Simulation summary

Compound	Case	Method	Remark	Result
low-density amorphous InGaZnO4 (5.53 g/cm³)	O atom (bonded to 1 In and 2 Ga; 3.09 Å from the defect) (the lower in coupling of 2 such) at an O vacancy with one H 2.7 Å away (charge -1; as H on metal; the missing O was bonded to 1 Ga and 2 Zn; the metals nearest to the vacant site are Ga at 1.4 Å, Zn at 1.8 Å, Ga at 2.9 Å, Zn at 3.4 Å and Ga at 3.7 Å)	r2SCAN	such values missed their lab check; a learned potential made the glass; metals trap two of the electrons, and in HSE06 such forms are almost never as stable as charge +1	oxygen-17 quadrupolar coupling C_Q 5.17 MHz; η (EFG) 0.50
amorphous In2O3	O atom (bonded to 3 In at 2.06 to 2.09 Å), defect-free, quenched sample 6	HSE06 on r2SCAN geometries	such values missed their lab check; a learned potential made the glass	oxygen-17 quadrupolar coupling C_Q 5.92 MHz
amorphous oxide with a metal composition of In:Ga:Zn = 4:1:1	O atom (bonded to 3 In and 1 Ga; 3.50 Å from the defect) at an O vacancy (charge +2; the missing O was bonded to 3 In and 2 Zn; nearest metals In at 2.3 Å, Zn at 2.5 Å, In at 2.5 Å, Zn at 2.5 Å and In at 2.6 Å)	LAK on r2SCAN geometries	such values missed their lab check; a learned potential made the glass; includes a lasting rearrangement of the glass	oxygen-17 quadrupolar coupling C_Q -1.80 MHz
amorphous oxide with a metal composition of In:Ga:Zn = 2:1:2	O atom (bonded to 2 Ga and 2 Zn; 3.43 Å from the defect) at an O vacancy with one H 3.5 Å away (charge -1; as H on metal; the missing O was bonded to 2 In and 1 Zn; the metals nearest to the vacant site are In at 1.6 Å, Zn at 1.7 Å, Zn at 1.8 Å, In at 3.6 Å and Zn at 4.0 Å)	r2SCAN	such values missed their lab check; a learned potential made the glass; metals trap two of the electrons, and in HSE06 such forms are almost never as stable as charge +1	oxygen-17 quadrupolar coupling C_Q 1.88 MHz; η (EFG) 0.08
amorphous oxide with a metal composition of In:Ga:Zn = 2:3:1	O atom (bonded to 1 In and 2 Ga at 1.83 to 2.13 Å) (the higher in coupling of 2 such), defect-free, melt-quenched sample 7	HSE06 on r2SCAN geometries	such values missed their lab check; a learned potential made the glass	oxygen-17 quadrupolar coupling C_Q 5.78 MHz
amorphous In-Zn-O with In:Zn = 1:5	O atom (bonded to 1 In and 3 Zn; 3.04 Å from the defect) at an O vacancy with one H 2.7 Å away (charge -1; as H on metal; the missing O was bonded to 4 Zn; the metals nearest to the vacant site are Zn at 1.6 Å, Zn at 1.7 Å, Zn at 1.7 Å, Zn at 2.8 Å and Zn at 3.1 Å)	HSE06 on r2SCAN geometries	such values missed their lab check; a learned potential made the glass; metals trap two of the electrons, and in HSE06 such forms are almost never as stable as charge +1	oxygen-17 quadrupolar coupling C_Q 2.74 MHz
amorphous In-Ga-Zn oxide (In:Ga:Zn = 1:4:1)	O atom (bonded to 3 Ga; 2.96 Å from the defect) at an O vacancy (charge 0; the missing O was bonded to 2 Ga and 1 Zn; nearest metals Zn at 1.3 Å, Ga at 1.5 Å, Ga at 2.9 Å, Ga at 3.2 Å and Ga at 3.3 Å)	HSE06 on r2SCAN geometries	such values missed their lab check; a learned potential made the glass	oxygen-17 quadrupolar coupling C_Q 6.15 MHz
a-Ga2O3	O atom (bonded to 4 Ga; 3.74 Å from the defect) at an O vacancy (charge +2; the missing O was bonded to 3 Ga; nearest metals Ga at 1.9 Å, Ga at 1.9 Å, Ga at 2.0 Å, Ga at 3.1 Å and Ga at 3.2 Å)	LAK on r2SCAN geometries	such values missed their lab check; a learned potential made the glass	oxygen-17 quadrupolar coupling C_Q 2.47 MHz
amorphous oxide with a metal composition of In:Ga:Zn = 1:3:6	O atom (bonded to 1 Ga and 2 Zn; 3.12 Å from the defect) (the lower in coupling of 2 such) at interstitial H (charge -1; as H on metal; nearest metals Zn at 1.7 Å, Zn at 1.7 Å, Zn at 3.1 Å, Zn at 3.1 Å and Zn at 3.3 Å)	r2SCAN	such values missed their lab check; a learned potential made the glass; usually not the lowest form at this charge	oxygen-17 quadrupolar coupling C_Q 3.76 MHz; η (EFG) 0.60
amorphous oxide with a metal composition of In:Ga:Zn = 1:1:2	O atom (bonded to 1 Ga and 2 Zn; 3.90 Å from the defect) at interstitial H (charge -1; as a hydroxyl; nearest metals Zn at 2.4 Å, Zn at 2.5 Å, Zn at 2.5 Å, Ga at 2.5 Å and Zn at 2.9 Å)	HSE06 on r2SCAN geometries	such values missed their lab check; a learned potential made the glass; it may ionize in a larger cell; metals trap two of the electrons, and in HSE06 such forms are almost never as stable as charge +1	oxygen-17 quadrupolar coupling C_Q 4.42 MHz
amorphous In-Ga-O with In:Ga = 1:2	O atom (bonded to 3 Ga at 1.84 to 1.91 Å), defect-free, melt-quenched sample 5	HSE06 on r2SCAN geometries	such values missed their lab check; a learned potential made the glass	oxygen-17 quadrupolar coupling C_Q 6.40 MHz
amorphous In-Ga-O with In:Ga = 1:5	O atom (bonded to 1 In and 2 Ga; to 2 Ga without the defect; 3.53 Å from the defect) at an O vacancy (charge +2; the missing O was bonded to 1 In and 2 Ga; nearest metals Ga at 2.5 Å, In at 2.7 Å, In at 3.4 Å, Ga at 3.6 Å and Ga at 3.7 Å)	LAK on r2SCAN geometries	such values missed their lab check; a learned potential made the glass; includes a lasting rearrangement of the glass	oxygen-17 quadrupolar coupling C_Q 4.64 MHz